Formula & Space group & Theory & Fermi-level DOS including spin-orbit effects [per eV per atom] \\
\hline
TaNb$_{2}$Se$_{2}$S$_{4}$ & P3m1, No. 156 & r²SCAN+rVV10 & 0.46 \\